Formula, Symmetry, Case, Theory, Result
HfSe2TaTe2, #6, "nanosheet, 3 layers thick", PBE+D3(BJ), mean distance to the nearest neighbour 2.681 Å; height between the outermost atoms 16.25 Å; mean spacing of the layers 6.381 Å
Ge5SSeTe3, Cm, "(010) surface, 6.2 Å film", GGA-PBE, mean distance to the nearest neighbour 2.573 Å; distance between the film's outermost nuclei 4.186 Å; shortest distance between two atoms 2.230 Å
2H-S2Ta, -, "nanosheet, 5 layers thick", PBE+D3(BJ), mean distance to the nearest neighbour 2.467 Å; height between the outermost atoms 26.60 Å; mean spacing of the layers 5.865 Å
SSb2SeTe, #160, "nanosheet, 3 layers thick", PBE+D3(BJ), mean distance to the nearest neighbour 2.857 Å; height between the outermost atoms 25.85 Å; mean spacing of the layers 9.501 Å
(10-10) Na3As-type Na3Sb surface, -, 4.6 Å thick layer, GGA-PBE, mean distance to the nearest neighbour 2.869 Å; distance between the film's outermost nuclei 3.114 Å; shortest distance between two atoms 2.789 Å
(110) beta-SiZr surface, -, 7.0 Å thick layer, GGA-PBEsol, mean distance to the nearest neighbour 2.553 Å; distance between the film's outermost nuclei 5.507 Å; shortest distance between two atoms 2.430 Å
mäkinenite (NiSe), -, "(11-20) facet, 9.8 Å thick layer", GGA-PBEsol, mean distance to the nearest neighbour 2.318 Å; distance between the film's outermost nuclei 8.428 Å; shortest distance between two atoms 2.295 Å
(100) CdS3Zn2 surface, #36, 17.8 Å thick layer, r²SCAN, mean distance to the nearest neighbour 2.340 Å; distance between the film's outermost nuclei 16.19 Å; shortest distance between two atoms 2.239 Å
HfMoN2, P-6m2, "(11-20) surface, 4.5 Å film", GGA-PBEsol, mean distance to the nearest neighbour 2.032 Å; distance between the film's outermost nuclei 2.986 Å; shortest distance between two atoms 2.006 Å
(100) GeNiPtSi surface, #4, 9.7 Å thick layer, GGA-PBE, mean distance to the nearest neighbour 2.410 Å; distance between the film's outermost nuclei 8.327 Å; shortest distance between two atoms 2.354 Å
(11-20) ordered Cd0.5Hg0.5Se0.5Te0.5 surface, #156, 4.5 Å thick layer, GGA-PBE, mean distance to the nearest neighbour 2.653 Å; distance between the film's outermost nuclei 3.005 Å; shortest distance between two atoms 2.599 Å
(100) PdRb2Te2 surface, #71, 6.0 Å thick layer, DFT-LDA, mean distance to the nearest neighbour 2.913 Å; distance between the film's outermost nuclei 4.401 Å; shortest distance between two atoms 2.517 Å
(0001) ilmenite-type NiO3Ti surface, -, 13.6 Å thick layer, GGA-PBEsol, mean distance to the nearest neighbour 1.884 Å; distance between the film's outermost nuclei 11.45 Å; shortest distance between two atoms 1.790 Å
(11-20) AlGeSr surface, #187, 6.5 Å thick layer, GGA-PBE, mean distance to the nearest neighbour 2.761 Å; distance between the film's outermost nuclei 4.543 Å; shortest distance between two atoms 2.474 Å
(11-20) AsMnSbTi surface, #156, 7.5 Å thick layer, GGA-PBE, mean distance to the nearest neighbour 2.545 Å; distance between the film's outermost nuclei 6.289 Å; shortest distance between two atoms 2.483 Å
(110) InSb-I surface, -, 14.1 Å thick layer, GGA-PBE, mean distance to the nearest neighbour 2.861 Å; distance between the film's outermost nuclei 12.32 Å; shortest distance between two atoms 2.846 Å
(11-20) AsBr2KSn2 surface, #187, 4.2 Å thick layer, GGA-PBEsol, mean distance to the nearest neighbour 2.858 Å; distance between the film's outermost nuclei 2.108 Å; shortest distance between two atoms 2.762 Å
(11-20) BiGa2Sb surface, #160, 4.5 Å thick layer, GGA-PBE, mean distance to the nearest neighbour 2.682 Å; distance between the film's outermost nuclei 3.001 Å; shortest distance between two atoms 2.650 Å
In3Ga2P3As2, Imm2, "(010) surface, 6.1 Å film", GGA-PBEsol, mean distance to the nearest neighbour 2.474 Å; distance between the film's outermost nuclei 4.838 Å; shortest distance between two atoms 2.359 Å
(001) BiPtTe surface, #198, 10.2 Å thick layer, GGA-PBE, mean distance to the nearest neighbour 2.734 Å; distance between the film's outermost nuclei 8.444 Å; shortest distance between two atoms 2.688 Å
(11-20) MoN2Ta surface, #194, 5.8 Å thick layer, GGA-PBE, mean distance to the nearest neighbour 2.066 Å; distance between the film's outermost nuclei 4.275 Å; shortest distance between two atoms 2.056 Å
(11-20) CsInO2 surface, #194, 6.8 Å thick layer, GGA-PBEsol, mean distance to the nearest neighbour 2.276 Å; distance between the film's outermost nuclei 6.982 Å; shortest distance between two atoms 2.065 Å
MgZn2SeTe2, Imm2, "(100) surface, 8.5 Å film", GGA-PBEsol, mean distance to the nearest neighbour 2.525 Å; distance between the film's outermost nuclei 6.902 Å; shortest distance between two atoms 2.398 Å
(11-20) BNbSi2 surface, #160, 4.7 Å thick layer, GGA-PBEsol, mean distance to the nearest neighbour 2.184 Å; distance between the film's outermost nuclei 3.877 Å; shortest distance between two atoms 2.007 Å
(100) O2Ti-II surface, #60, 6.9 Å thick layer, GGA-PBE, mean distance to the nearest neighbour 1.847 Å; distance between the film's outermost nuclei 6.640 Å; shortest distance between two atoms 1.781 Å
(11-20) N2RuZr surface, #166, 6.6 Å thick layer, GGA-PBEsol, mean distance to the nearest neighbour 2.098 Å; distance between the film's outermost nuclei 4.898 Å; shortest distance between two atoms 2.071 Å
Ca2N, R-3m, "(11-20) surface, 3.6 Å film", r²SCAN, mean distance to the nearest neighbour 2.200 Å; distance between the film's outermost nuclei 1.890 Å; shortest distance between two atoms 2.200 Å
(11-20) AsF6Rb surface, #148, 3.8 Å thick layer, r²SCAN, mean distance to the nearest neighbour 1.885 Å; distance between the film's outermost nuclei 2.655 Å; shortest distance between two atoms 1.739 Å
(11-20) NiSeTe surface, #156, 3.7 Å thick layer, GGA-PBEsol, mean distance to the nearest neighbour 2.342 Å; distance between the film's outermost nuclei 2.252 Å; shortest distance between two atoms 2.320 Å
(0001) In3Pd2 surface, #164, 5.6 Å thick layer, GGA-PBE, mean distance to the nearest neighbour 2.830 Å; distance between the film's outermost nuclei 3.895 Å; shortest distance between two atoms 2.827 Å
Ta2O5, C2/m, "(001) surface, 6.9 Å film", DFT-LDA, mean distance to the nearest neighbour 1.902 Å; distance between the film's outermost nuclei 5.112 Å; shortest distance between two atoms 1.884 Å
(001) CsI3 surface, #62, 10.1 Å thick layer, r²SCAN, mean distance to the nearest neighbour 3.151 Å; distance between the film's outermost nuclei 10.03 Å; shortest distance between two atoms 2.825 Å